DFT results

[DFT-PBEsol] Pb4Sn3Se2Te5 (R3m): energy of formation = -0.38 eV per atom